DFT results

1. RuCu3Al5 in I-4m2, tetragonal, -1.2% axial strain in the [100] direction: OFR2 density of states within about 0.2 eV of the Fermi energy 0.464 states/eV per atom
2. Pd8AuGe2 in C2/m, +3% biaxial strain in the (001) plane: DFT (PBEsol) calculated VBM–CBM gap 0.00 eV
3. NbIr in P4/mmm, tetragonal, +1% axial strain in the [001] direction: DFT (r2SCAN) mean transverse normal strain -0.328 %
4. ruthenium tetraoxide in C2/c, monoclinic, uniaxial [100] strain of +1.5%, laterally clamped: MACE-MPA-0+D3(BJ) (machine-learned potential) strain energy 0.460 meV/atom, uniaxial stress (+ tensile, − compressive) 0.590 GPa